{"compound": "TaCpN adsorbed on N-terminated ε-TaN(10-11)", "method": "RPBE//rev-vdW-DF2", "remark": "the same calculation in rev-vdW-DF2 missed its lab check", "ΔEf [Ta(s), CH4(g), NH3(g), H2(g) reference] [eV]": 4.44}
{"compound": "Ru(CH2CHCHCH2) adsorbed on the Ru (10-15) facet", "method": "optB88-vdW//rev-vdW-DF2", "remark": "the same calculation in rev-vdW-DF2 missed its lab check", "formation energy with Ru(s), CH4(g) and H2(g) as reference states [eV]": 2.20}
{"compound": "CCN adsorbed at the (011) face of IrSi with Si termination (axis convention b < a < c)", "method": "RPBE//rev-vdW-DF2", "remark": "the same calculation in rev-vdW-DF2 missed its lab check", "formation energy (gas-phase references: CH4, NH3, H2) [eV]": 5.36}
{"compound": "SiCl* on Ni/Si-terminated NiSi(111)", "method": "optB88-vdW//rev-vdW-DF2", "remark": "the same calculation in rev-vdW-DF2 missed its lab check", "formation energy (gas-phase references: SiH4, HCl, H2) [eV]": -1.77}